Computed values

With r2SCAN, we obtain for Cr4ZnAlC2 (space group P-6m2, hexagonal) an enthalpy of formation of -0.1 eV/atom. With r2SCAN, we obtain for YZr2 (space group Cmcm, orthorhombic) a zz component of the Y electric-field-gradient tensor in its principal axis system of 6.18 ×10²¹ V/m² and an Y-site field-gradient asymmetry parameter of 0.64. With r²SCAN+rVV10, we obtain for La4As3Te (space group Pmmm, orthorhombic) a La–As nearest-neighbor distance of 3.01 Å and a La–Te nearest-neighbor distance of 3.12 Å. Calculations on Y5AsS4 (space group Immm, orthorhombic) with r2SCAN yield a lightness in the CIE L*a*b* color space of 73, a CIELAB red-green coordinate a* of 23, a b* coordinate in CIELAB colour space of 60 and a colour coordinate C* (CIELAB) of 64.